DFT results

With DFT-r2SCAN, we obtain for Nd<sub>4</sub>TeSe<sub>5</sub> (I-4, No. 82) a density of 6.56 g/cm³ and an energy above competing phases of 46 meV/atom. Calculations on cubic perovskite BaNbO<sub>3</sub> with DFT-r2SCAN yield a density of 6.70 g/cm³, an energy above competing phases of -21 meV/atom and a cohesive energy of 6.51 eV/atom. Calculations on GeTa<sub>2</sub>O<sub>6</sub> (Cc, No. 9) with DFT-r2SCAN yield a density of 7.74 g/cm³, an energy above competing phases of 18 meV/atom and a cohesive energy of 6.78 eV/atom. With DFT-r2SCAN, we obtain for Hf<sub>3</sub>Zr<sub>7</sub>TlC<sub>9</sub>Sb (P-6m2, No. 187) a density of 8.61 g/cm³, an energy above competing phases of 20 meV/atom, a cohesive energy of 7.23 eV/atom and a states at Fermi level of 0.26 per eV per atom. Calculations on Ca<sub>6</sub>La<sub>6</sub>Ga<sub>18</sub>GeO<sub>6</sub>S<sub>35</sub> (P1, No. 1) with DFT-HSE06 yield a density of 3.77 g/cm³. With r2SCAN+rVV10, we obtain for Cu<sub>2</sub>Al<sub>2</sub>Si<sub>5</sub>Se<sub>10</sub> (C2, No. 5) a density of 3.98 g/cm³, an energy above competing phases of 25 meV/atom and a cohesive energy of 4.04 eV/atom. Calculations on BeTiN<sub>2</sub> (Pna2<sub>1</sub>, No. 33) with DFT-r2SCAN yield a density of 3.65 g/cm³ and a cohesive energy of 5.92 eV/atom. Calculations on Ta5SeS (I4mm) with r2SCAN+D4 yield a density of 13.39 g/cm³, an energy above competing phases of 27 meV/atom and a states at Fermi level of 0.56 per eV per atom.